DFT results

Crystal & Symmetry & Theory & Result \\
\hline
Y6Se5 & C2/m & r2SCAN+rVV10 & volume 25 Å³ per atom \\
Ca$_{2}$MoO$_{5}$ & C2 & r2SCAN meta-GGA & electron density of states mass 13 m_e; effective density of conduction states at 300 K 1.2e+21 per cm³; distance to the next conduction band 0.01 eV; hole mass 2.7 m_e; hole density of states mass 4.6 m_e; effective density of valence states at 300 K 2.5e+20 per cm³ \\
ZrSiAs & P4/nmm & r2SCAN meta-GGA & absorption of a small sphere in water (400 to 700 nm) 9.7 μm²/μm³; absorption of a small sphere in water (700 to 1350 nm) 7.1 μm²/μm³ \\
YSeCl & Pmmn & r2SCAN+rVV10 & mean electron mass 1.20 electron masses \\
KCuF$_{5}$ & Imma & HSE06 hybrid DFT & computed least direct gap 2.37 eV \\
HfTaGa & Fmmm & r2SCAN meta-GGA & states at the Fermi level 0.30 per eV per atom \\
ZnGa$_{12}$Al$_{6}$ & R-3 & r2SCAN meta-GGA & field gradient Vzz (Zn) 6.11 ×10²¹ V/m²; field gradient's asymmetry (Zn) 0.00; quadrupole coupling size (Zn) 18.0 MHz; highest NQR line (Zn) 5.40 MHz; field gradient Vzz (Al) 1.37 ×10²¹ V/m²; field gradient's asymmetry (Al) 0.53 \\
Ba2NiRhGa6 & R-3m & r2SCAN meta-GGA & unscreened plasma energy of free electrons 2.30 eV; least unscreened plasma energy over polarisations 2.21 eV; lowest plasmon 12.07 eV; sunlight absorbed by an opaque piece 42 %; daylight through a 10 nm film 20 %; width of hyperbolic range 0.00 eV \\
Rh$_{2}$NbGe & I4/mmm & r2SCAN meta-GGA & energy of formation -0.6 eV per atom \\
Ca$_{2}$Pd$_{4}$AgSn$_{3}$ & P-4m2 & r2SCAN meta-GGA & resistivity times mean free path along worst axis 24.3 ×10⁻¹⁶ Ω m² \\
K2CoO3 & Cmcm & r2SCAN + SOC & magnetic anisotropy constant 0.16 MJ/m³; magnetic anisotropy energy 0.090 meV per magnetic atom \\
FrLiMoO$_{4}$ & F-43m & r2SCAN+U & nearest neighbours (Mo–O) 1.76 Å; nearest neighbours (Li–O) 1.89 Å; nearest neighbours (Fr–O) 3.51 Å \\